| Compound | Case | Theory | Remark | Result |
|---|---|---|---|---|
| T-phase (P42/nmc) Hf<sub>0.5</sub>Zr<sub>0.5</sub>O<sub>2</sub> (101) film with 6 layers of metal ions and vacuum on both sides | indexed on a 3.6 × 3.6 × 5.2 Å cell, Hf and Zr in alternate planes, with 2 H2O taken up on each face, doped with 1 Sr for Hf and 1 O vacancy per 45 Å² cell, dopants in the second cation layer at the face with the higher vacuum level before doping | r2SCAN+rVV10 | not checked against measurements; includes a lasting rearrangement of the host; sensitive to the arrangement of H | layer-resolved mean bond-vector change on doping, cation layer 1 from the higher-E<sub>vac</sub> face of the pristine film 0.66 Å; layer-resolved mean bond-vector change on doping, cation layer 2 from the higher-E<sub>vac</sub> face of the pristine film 0.53 Å; layer-resolved mean bond-vector change on doping, cation layer 3 from the higher-E<sub>vac</sub> face of the pristine film 0.22 Å; layer-resolved mean bond-vector change on doping, cation layer 4 from the higher-E<sub>vac</sub> face of the pristine film 0.08 Å; layer-resolved mean bond-vector change on doping, cation layer 5 from the higher-E<sub>vac</sub> face of the pristine film 0.04 Å; layer-resolved mean bond-vector change on doping, cation layer 6 from the higher-E<sub>vac</sub> face of the pristine film 0.02 Å |
| substrate-free Hf<sub>0.5</sub>Zr<sub>0.5</sub>O<sub>2</sub> film with a thickness of 6 cation layers, cut parallel to the (100) plane of the polar Pca21 crystal | polar direction c, Hf and Zr on alternate planes, 1×2 cell, adsorbate-free, 2 Dy on the Hf sublattice with 1 O vacancy per 51 Å² cell, dopants in the innermost layers | r2SCAN+rVV10 | not checked against measurements; the doped film is only metastable | layer-resolved mean bond-vector change on doping, cation layer 1 from the higher-E<sub>vac</sub> face of the pristine film 0.36 Å; layer-resolved mean bond-vector change on doping, cation layer 2 from the higher-E<sub>vac</sub> face of the pristine film 0.42 Å; layer-resolved mean bond-vector change on doping, cation layer 3 from the higher-E<sub>vac</sub> face of the pristine film 0.37 Å; layer-resolved mean bond-vector change on doping, cation layer 4 from the higher-E<sub>vac</sub> face of the pristine film 0.12 Å; layer-resolved mean bond-vector change on doping, cation layer 5 from the higher-E<sub>vac</sub> face of the pristine film 0.03 Å; layer-resolved mean bond-vector change on doping, cation layer 6 from the higher-E<sub>vac</sub> face of the pristine film 0.01 Å |
| freestanding anatase-phase (I41/amd) TiO<sub>2</sub> nanosheet with (101) faces and 6 cation layers | 2×1 lateral cell (39 Å²), no adsorbates, 2 substitutional Y at Ti sites and 1 V_O, dopants in the subsurface cation layer | r2SCAN+rVV10 | not checked against measurements | mean change on doping in the bond vectors of cation layer 1, counted from the face near the dopants 0.42 Å; mean change on doping in the bond vectors of cation layer 2, counted from the face near the dopants 0.78 Å; mean change on doping in the bond vectors of cation layer 3, counted from the face near the dopants 0.27 Å; mean change on doping in the bond vectors of cation layer 4, counted from the face near the dopants 0.07 Å; mean change on doping in the bond vectors of cation layer 5, counted from the face near the dopants 0.03 Å; mean change on doping in the bond vectors of cation layer 6, counted from the face near the dopants 0.01 Å |
| free-standing fluorite-type CeO<sub>2</sub> (Fm-3m) nanosheet with (111) faces and 6 cation layers | (1×2) slab cell, clean, 2 La-for-Ce substitution and 1 V_O per 102 Å² surface unit cell, dopants in the surface cation plane | r2SCAN+rVV10 | not checked against measurements | mean change on doping in the bond vectors of cation layer 1, counted from the face near the dopants 0.30 Å; mean change on doping in the bond vectors of cation layer 2, counted from the face near the dopants 0.13 Å; mean change on doping in the bond vectors of cation layer 3, counted from the face near the dopants 0.02 Å; mean change on doping in the bond vectors of cation layer 4, counted from the face near the dopants 0.01 Å; mean change on doping in the bond vectors of cation layer 5, counted from the face near the dopants 0.00 Å; mean change on doping in the bond vectors of cation layer 6, counted from the face near the dopants 0.00 Å |
| a free-standing (100) film of 6 cation layers cut from polar orthorhombic (Pca21) HfO2 | polar axis c, 1×2 cell, bare, doped with 1 Ta for Hf and 1 N for O per 51 Å² cell, dopants in the outermost cation layer | r2SCAN+rVV10 | not checked against measurements | mean change on doping in the bond vectors of cation layer 1, counted from the face near the dopants 0.10 Å; mean change on doping in the bond vectors of cation layer 2, counted from the face near the dopants 0.07 Å; mean change on doping in the bond vectors of cation layer 3, counted from the face near the dopants 0.03 Å; mean change on doping in the bond vectors of cation layer 4, counted from the face near the dopants 0.01 Å; mean change on doping in the bond vectors of cation layer 5, counted from the face near the dopants 0.01 Å; mean change on doping in the bond vectors of cation layer 6, counted from the face near the dopants 0.00 Å |
| freestanding anatase-phase (I41/amd) TiO<sub>2</sub> nanosheet with (101) faces and 6 cation layers | 2×1 lateral cell (39 Å²), no adsorbates, 1 substitutional Zn at Ti sites and 1 V_O, dopants in the subsurface cation layer | r2SCAN+rVV10 | not checked against measurements | mean change on doping in the bond vectors of cation layer 1, counted from the face near the dopants 0.28 Å; mean change on doping in the bond vectors of cation layer 2, counted from the face near the dopants 0.35 Å; mean change on doping in the bond vectors of cation layer 3, counted from the face near the dopants 0.09 Å; mean change on doping in the bond vectors of cation layer 4, counted from the face near the dopants 0.04 Å; mean change on doping in the bond vectors of cation layer 5, counted from the face near the dopants 0.02 Å; mean change on doping in the bond vectors of cation layer 6, counted from the face near the dopants 0.01 Å |
| substrate-free Hf<sub>0.5</sub>Zr<sub>0.5</sub>O<sub>2</sub> film 6 cation layers thick, cut parallel to the (001) plane of the monoclinic P21/c crystal | Hf and Zr in alternate planes, 2×1 cell, bare, doped with 1 Ba for Hf and 1 O vacancy per 53 Å² cell, dopants in the second cation layer at the face with the lower vacuum level before doping | r2SCAN+rVV10 | not checked against measurements | layer-resolved mean bond-vector change on doping, cation layer 1 from the higher-E<sub>vac</sub> face of the pristine film 0.02 Å; layer-resolved mean bond-vector change on doping, cation layer 2 from the higher-E<sub>vac</sub> face of the pristine film 0.02 Å; layer-resolved mean bond-vector change on doping, cation layer 3 from the higher-E<sub>vac</sub> face of the pristine film 0.05 Å; layer-resolved mean bond-vector change on doping, cation layer 4 from the higher-E<sub>vac</sub> face of the pristine film 0.14 Å; layer-resolved mean bond-vector change on doping, cation layer 5 from the higher-E<sub>vac</sub> face of the pristine film 0.60 Å; layer-resolved mean bond-vector change on doping, cation layer 6 from the higher-E<sub>vac</sub> face of the pristine film 0.81 Å |
| a free-standing (-111) film of 6 cation layers cut from monoclinic (P21/c) ZrO2 | with 2 H2O taken up on each face, doped with 2 Gd for Zr and 1 O vacancy per 44 Å² cell, dopants in the outermost cation layer | r2SCAN+rVV10 | not checked against measurements | mean change on doping in the bond vectors of cation layer 1, counted from the face near the dopants 0.39 Å; mean change on doping in the bond vectors of cation layer 2, counted from the face near the dopants 0.08 Å; mean change on doping in the bond vectors of cation layer 3, counted from the face near the dopants 0.03 Å; mean change on doping in the bond vectors of cation layer 4, counted from the face near the dopants 0.01 Å; mean change on doping in the bond vectors of cation layer 5, counted from the face near the dopants 0.00 Å; mean change on doping in the bond vectors of cation layer 6, counted from the face near the dopants 0.01 Å |
| a free-standing (001) film of 6 cation layers cut from polar orthorhombic (Pca21) ZrO2 | polar axis c, 1×2 cell, with 2 × (OH⁻ added on the positive face and H⁺ added on the negative face), doped with 2 In for Zr and 1 O vacancy per 53 Å² cell, dopants in the middle layers | r2SCAN+rVV10 | not checked against measurements | average bond-vector distortion on doping, cation layer 1 counted from the P⁺ face 0.02 Å; average bond-vector distortion on doping, cation layer 2 counted from the P⁺ face 0.04 Å; average bond-vector distortion on doping, cation layer 3 counted from the P⁺ face 0.16 Å; average bond-vector distortion on doping, cation layer 4 counted from the P⁺ face 0.32 Å; average bond-vector distortion on doping, cation layer 5 counted from the P⁺ face 0.52 Å; average bond-vector distortion on doping, cation layer 6 counted from the P⁺ face 0.49 Å |
| substrate-free ZrO<sub>2</sub> film 6 cation layers thick, cut parallel to the (-111) plane of the monoclinic P21/c crystal | Zr-site Lu doping at mid-thickness, 2 Lu and 1 vacant O site per 44 Å² of film, uncapped | r2SCAN+rVV10 | not checked against measurements | mean doping-induced bond-vector change in cation layer 1 from the surface, averaged over both faces 0.06 Å; mean doping-induced bond-vector change in cation layer 2 from the surface, averaged over both faces 0.08 Å; mean doping-induced bond-vector change in cation layer 3 from the surface, averaged over both faces 0.28 Å |
| substrate-free ZrO<sub>2</sub> film 6 cation layers thick, cut parallel to the (111) plane of the monoclinic P21/c crystal | bare, defects per 49 Å²: 2 Al on Zr and 1 V_O, dopant position: cation layer 1 (surface) | r2SCAN+rVV10 | not checked against measurements | mean change on doping in the bond vectors of cation layer 1, counted from the face near the dopants 0.70 Å; mean change on doping in the bond vectors of cation layer 2, counted from the face near the dopants 0.14 Å; mean change on doping in the bond vectors of cation layer 3, counted from the face near the dopants 0.03 Å; mean change on doping in the bond vectors of cation layer 4, counted from the face near the dopants 0.01 Å; mean change on doping in the bond vectors of cation layer 5, counted from the face near the dopants 0.01 Å; mean change on doping in the bond vectors of cation layer 6, counted from the face near the dopants 0.00 Å |
| T-phase (P42/nmc) ZrO<sub>2</sub> (101) film with 6 layers of metal ions and vacuum on both sides | indexed with a = 3.6 Å, b = 3.6 Å, c = 5.2 Å, no adsorbates, Ga-doped in the second cation layer, 2 Ga on Zr sites and 1 O vacancy per 45 Å² cell | r2SCAN+rVV10 | not checked against measurements | mean change on doping in the bond vectors of cation layer 1, counted from the face near the dopants 0.64 Å; mean change on doping in the bond vectors of cation layer 2, counted from the face near the dopants 0.52 Å; mean change on doping in the bond vectors of cation layer 3, counted from the face near the dopants 0.17 Å; mean change on doping in the bond vectors of cation layer 4, counted from the face near the dopants 0.05 Å; mean change on doping in the bond vectors of cation layer 5, counted from the face near the dopants 0.03 Å; mean change on doping in the bond vectors of cation layer 6, counted from the face near the dopants 0.06 Å |